Simulation summary

tetragonal ScCmO4 [P4/mmm] | r2SCAN meta-GGA | enthalpy of formation -2.96 eV per atom
rhombohedral BaAuGa2 [R-3m] | r2SCAN meta-GGA | ε2^inter(0.5 eV) 50 | ε2^inter(0.75 eV) 36 | ε2^inter(1 eV) 24 | ε2^inter(1.25 eV) 18 | ε2^inter(1.5 eV) 12 | ε2^inter(2 eV) 7.8
orthorhombic Ag2Au7Ga2 [Immm] | r2SCAN meta-GGA | C11 125 GPa | C12 117 GPa | C13 112 GPa | C22 179 GPa | C23 101 GPa | C33 152 GPa
cubic Fr2RbInF6 [Fm-3m] | r2SCAN meta-GGA | shear modulus G 14.9 GPa | Young modulus 39.1 GPa | Poisson ratio (ν) 0.31 | ρ_calc 5.84 g cm⁻³ | bulk modulus 34.8 GPa | universal anisotropic index 1.4
triclinic ordered Ge0.4375Si0.5625 [P1] | r2SCAN meta-GGA | number of 4s electrons per germanium atom in filled states 1.3 | band center ε_4s − E_VBM of occupied Ge states -9.31 eV | number of 4p electrons per germanium atom in filled states 2.8 | band center ε_4p − E_VBM of occupied Ge states -3.65 eV | number of 3p electrons per silicon atom in filled states 2.7 | band center ε_3p − E_VBM of occupied Si states -3.85 eV
tetragonal CaRh2Al9 [I41/amd] | r2SCAN meta-GGA | enthalpy of formation -0.56 eV per atom
Sc4RuCu2Zn [R-3m] | r2SCAN meta-GGA | 400–700 nm absorption cross section per volume of a sphere in water in the small-particle limit 19 μm²/μm³ | 700–1350 nm absorption cross section per volume of a sphere in water in the small-particle limit 9.9 μm²/μm³
tetragonal CaOs2P2 [I4/mmm] | r2SCAN meta-GGA | ε2^inter(3 eV) 12 | ε2^inter(5 eV) 6.9
monoclinic C16H16N6 [P21/c] | r2SCAN+rVV10 | energy above the convex hull 168 meV atom⁻¹ | atomisation energy per atom 5.03 eV per atom | ρ_calc 1.50 g cm⁻³
tetragonal Hf2Pd3Pt [P4mm] | r2SCAN meta-GGA | plasma frequency ωp 4.48 eV | root-mean-square Fermi velocity 4.79 ×10⁵ m/s | product of resistivity and mean free path 12.9 ×10⁻¹⁶ Ω m² | minimum unscreened plasma frequency 3.65 eV | Drude plasma energy (maximum over directions) 4.84 eV | ρ × λ (best axis) 11.4 ×10⁻¹⁶ Ω m²
orthorhombic K2CuF4 [Cmce] | r2SCAN+U | volume magnetization μ0M 0.11 T
monoclinic ordered Cd0.5Zn0.5O [Cm] | r2SCAN meta-GGA | electron effective mass at 30° from c* 0.12 m₀ | me* perpendicular to that axis 0.14 m₀
triclinic C18H18Br2N2O2 [P-1] | r2SCAN+rVV10 | closest H–N contact distance 1.02 Å | closest C–H contact distance 1.08 Å | closest C–O contact distance 1.23 Å | C–C nearest-neighbor distance 1.39 Å | closest C–Br contact distance 1.90 Å
monoclinic GdRhBr6 [C2] | r2SCAN+rVV10 | mh* (16° from c*) 1.4 m₀ | effective mass of holes at 16° to the a-axis 2.1 m₀ | hole effective mass along b 24 m₀
K2Na3InCl6 [C2/m] | r2SCAN+rVV10 shifted to the HSE06 gap | static index of refraction (electronic only) 1.72 | optical dielectric constant 2.97 | refractive index at a wavelength of 589 nm 1.77 | Δn (long-wavelength limit) 0.011 | birefringence Δn at 589 nm 0.008 | Abbe number 22
Mn2Au3 [I4/mmm] | r2SCAN meta-GGA | volume 16.7 Å3/atom
SrGa4 [I4/mmm] | r2SCAN meta-GGA | R(450 nm) 60 % | R(550 nm) 58 % | R(633 nm) 57 % | R(650 nm) 58 %
tetragonal MgZr4Co5 [P4/mmm] | r2SCAN meta-GGA | ε2^inter(3 eV) 17 | ε2^inter(5 eV) 11
tetragonal TiNb2Al2 [P4/mbm] | r2SCAN meta-GGA | ε2^inter(0.5 eV) 29 | ε2^inter(0.75 eV) 31 | ε2^inter(1 eV) 24 | ε2^inter(1.25 eV) 23 | ε2^inter(1.5 eV) 20 | ε2^inter(2 eV) 17
monoclinic CsK4Pu3O12 [C2/m] | r2SCAN+U | number of 5f electrons per plutonium atom in filled states 4.8 | band center ε_5f − E_VBM of occupied Pu states -2.28 eV | number of 2p electrons per oxygen atom in filled states 4.6 | band center ε_2p − E_VBM of occupied O states -2.64 eV
triclinic Hf2ON2 [P1] | r2SCAN shifted to the HSE06 gap | refractive index at 589 nm at 17° to the c axis 2.57 | 589 nm refractive index along an indicatrix axis inclined at 36° to b 2.57 | refractive index n at 52° from [100] (λ = 589 nm) 2.60
monoclinic Rh3Sn2Sb2 [P21/c] | r2SCAN meta-GGA | density of states at the Fermi level with spin-orbit coupling 0.44 per eV per atom
Tl2AgBrCl3 [Amm2] | HSE06 hybrid DFT | computed min. direct gap 1.02 eV | computed energy gap including spin-orbit interaction 0.92 eV
KV2O4(SeO3) [Pnma] | r2SCAN+U shifted to the HSE06 gap | refractive index na at 589 nm 1.97 | nb(589 nm) 2.00 | c-axis refractive index at 589 nm 1.92
triclinic PbBi6O4(PO4)4 [P-1] | r2SCAN shifted to the HSE06 gap | 589 nm refractive index along an indicatrix axis inclined at 31° to b 2.06 | refractive index at 589 nm at 20° to the c axis 2.11 | refractive index n at 61° from [100] (λ = 589 nm) 2.12
tetragonal Cs4InBr5 [I4] | r2SCAN+rVV10 | Pugh ratio (K/G) 2.43 | longitudinal sound velocity 2.19 km/s | transverse acoustic velocity 1.13 km/s | average sound velocity 1.26 km/s | Debye temperature 107 K | minimum lattice contribution to the thermal conductivity 0.20 W/m-K
Li4CaP2 [R-3m] | r2SCAN meta-GGA | in-plane (ab) hole effective mass 0.43 m₀ | c-axis hole effective mass 1.8 m₀
triclinic C38H30Ge2O2Pt [P-1] | r2SCAN+rVV10 | mean Pt Bader volume 27.9 Å³ | mean Ge Bader volume 13.9 Å³ | mean H Bader volume 6.8 Å³ | mean C Bader volume 11.8 Å³ | mean O Bader volume 19.5 Å³
CuAuSbTe [R-3m], 121Sb Mössbauer spectrum | r2SCAN meta-GGA | isomer shift (IS) at the Sb site relative to InSb -3.07 mm/s
hexagonal Ca6NiBi2 [P-62m] | r2SCAN+rVV10 | closest Ca–Ni contact distance 3.03 Å | closest Ca–Bi contact distance 3.23 Å
InSb(P2O7)2 [Pna21] | HSE06 hybrid DFT | computed min. direct gap 5.32 eV | computed energy gap including spin-orbit interaction 5.32 eV | computed smallest direct gap including spin–orbit coupling (SOC) 5.32 eV
orthorhombic La(SeO3)Cl [Pnma] | r2SCAN meta-GGA | enthalpy of formation -2.21 eV per atom